First-principles data

Q: What does N12 give for Hf2Zr4S3 in P-1?
A: The ΔH_f is -1.05 eV/atom.

Q: What does DFT (PBEsol) give for Mo2AlSiGe2 in Amm2?
A: The volume is 14.4 Å³ per atom.

Task: estimate the DFT (PBEsol) result for a neutral Hᵢ center in trigonal RbLiSnF₆ in P312 (supercell of 27 atoms) (remark: doubtful: two programs disagree under PBEsol).
Answer: maximum local spin moment 0.173 Bohr magnetons

Task: estimate the HSE06 hybrid DFT result for a neutral Oᵢ center in tetragonal MgSc₂Zn in P4/mmm (supercell of 32 atoms).
Answer: density of states within about 0.4 eV of the Fermi energy 0.597 states/eV per atom

Task: estimate the HSE06 hybrid DFT result for the (101̄0) facet of trigonal Sc₃Sb₂S in P3̄m1 (13.6 Å thick film) (remark: doubtful: it includes the strain energy of another functional's geometry).
Answer: E_surf 1.27 J/m2

Q: What does r2SCAN meta-GGA give for a neutral Fe-on-Ni antisite in Fe2CoNi in Cm (36-atom cell, from the pure elements)?
A: The formation enthalpy is -0.15 eV.

Task: estimate the rev-vdW-DF2 result for Ti2PtSi2 in P4/mbm.
Answer: density of states within about 0.4 eV of the Fermi energy 0.621 states/eV per atom

Q: What does DFT (PBEsol) give for Y8SnSb3Te4 in R-3m?
A: The density of states within about 0.4 eV of the Fermi energy is 0.340 states/eV per atom.

Q: What does MS-B86bl give for a Ta_Y center in trigonal YPtSn in P31m (1/9 substitution) (remark: doubtful: it includes the strain energy of another functional's geometry)?
A: The substitution energy is 2.67 eV.

Q: What does rev-vdW-DF2 give for a neutral V_Ga center (site 4 of 6) in monoclinic Ga₆N₅Sb in Pm (supercell size: 24 atoms, reference: pure elements) (remark: doubtful: it includes the strain energy of another functional's geometry)?
A: The formation enthalpy is 4.07 eV.

Q: What does N12 give for VNiSi in P3m1?
A: The density of states within about 0.4 eV of the Fermi energy is 0.802 states/eV per atom, the DOS spin polarization near E_F is -1.00 % and the maximum local spin moment is 0.205 Bohr magnetons.

Q: What does HSE06 hybrid DFT give for a neutral V_O center (site 1 of 2) in monoclinic SrW₂O₆ in C2/m (supercell size: 27 atoms, reference: pure elements)?
A: The formation enthalpy is 5.51 eV.

Task: estimate the r²SCAN+D3(BJ) result for triclinic Zr₃S₂TeSe₃ in P1 (remark: doubtful).
Answer: average electron effective mass 0.55 m_e

Task: estimate the PET-OMat-S (machine-learned potential) result for the (100) facet of monoclinic PdTe₅ in P2/m (10.2 Å thick film).
Answer: E_surf 0.18 J/m2

Q: What does PET-OMAD-S (machine-learned potential) give for rhombohedral Sr₂CuSi in R3m?
A: The bulk modulus B is 35 GPa.

Q: What does r²SCAN+rVV10 give for a Cl_F center in trigonal TlMnAlF₆ in P312 (1/18 substitution)?
A: The theoretical widest DOS gap near the Fermi level E_F is 3.584 eV and the theoretical HOMO-LUMO energy gap ΔE_HL is 3.584 eV.